First-principles data

Sn2GeSi [P3m1, trigonal] by r2SCAN+SOC → volume 28 Å³/atom